Calculated properties

* ordered Cu2Si0.5Ge0.5 (Imma): DFT-LDA (remark: doubtful: it includes the strain energy of another functional's geometry) energy relative to the composition-weighted average of Cu2Ge and Cu2Si in their P4/nmm forms 7.104 meV/atom